Computed values

Compound, System, Functional, Remark, Result
reaction Rh(cod)(Cp)* → Rh(Cp)* + cod* on Rh(111) precovered with 5.1 O per nm², "1.57 nm² cell, cod: 1,5-cyclooctadiene", rev-vdW-DF2, this method missed its lab check on clean surfaces' barriers; DFT didn't follow the whole path, activation energy (E_a) relative to the adsorbed reactant state 1.63 eV
gas-phase dissociative electron attachment e⁻ + Si(NMe2)3(OiPr) → Si(NMe2)2(OiPr)⁻ + NMe2, -, PBE0-D3(BJ)//ωB97X-D3(BJ), not checked against measurements, thermochemical threshold at 0 K 3.02 eV
reaction BO(OH)(g) + e⁻ → BO⁻(g) + OH⁺(g) + e⁻, -, PBE0-D3(BJ)//ωB97X-D3(BJ), not checked against measurements, thermochemical threshold at 0 K 16.60 eV
SiI₂OH* dissociation to SiI₂* + OH* on Si-terminated WSi₂(112) (tetragonal phase), -, harmonic transition-state theory on r2SCAN+rVV10//rev-vdW-DF2, "the same calculation in rev-vdW-DF2 missed its lab check on barriers; a pose with a barely broken bond is lower; no saddle, as the path falls straight to the products", "log10(k_rev/s⁻¹) at 300 °C, per site at unit coverages 9.2"